First-principles data

Compound; Space group; Case; Functional; Result
4H-SiC; P6_3mc; chromium substitutional on silicon, 4H polytype, charge 0, spin 1, on the quasi-cubic site of Si, about C3v symmetry, nucleus: Cr with 4 C at 1.94 to 1.97 Å, part of the defect and with the most spin; DD-PBE0 on HSE06 geometries; integrated spin magnetization in the atom's Voronoi volume 2.121 electrons
β-Si3N4; P63/m; Au on Si's site, charge +1, spin 1, about C1 symmetry, nucleus: Si with 4 N at 1.69 to 1.77 Å, 3.3 Å from the atom with the most spin; DFT-HSE06; "integrated spin magnetization in the atom's Voronoi volume 0.009 electrons; PAW-sphere s spin population of the atom -0.002 electrons; local p-channel spin population (PAW-sphere projection) -0.003 electrons; d-projected spin magnetization within the atom's PAW sphere 0.009 electrons"